Computed values

optB88-vdW//rev-vdW-DF2 gives the splitting of CH3NH* into CH3* and NH* on the Mo3Si(110) surface with silicon as the outermost layer (remark: the same calculation in rev-vdW-DF2 missed its lab check) an activation barrier relative to the adsorbed reactant of 1.96 eV.
HSE06 on r²SCAN geometries predicts that an O atom (neighbours Ga at 1.87 Å (which has 4 O), In at 2.12 Å (4 O), In at 2.13 Å (5 O); 2.5 Å from the defect) at an O vacancy (charge +1; the missing O was bonded to 3 In and 1 Zn; nearest metals In at 1.8 Å, Zn at 1.9 Å, In at 2.5 Å, In at 2.6 Å and Ga at 3.5 Å) in InGaZnO4 in the amorphous state (remark: not checked against measurements; a learned potential made the glass; this form is never the stable one in HSE06) has a contact hyperfine parameter for O-17 of -52.1 MHz, a smallest-magnitude principal component of the oxygen-17 hyperfine interaction of -38.9 MHz, a principal ¹⁷O hyperfine coupling constant of intermediate magnitude of -39.5 MHz and a ¹⁷O hyperfine tensor eigenvalue of greatest magnitude of -77.9 MHz.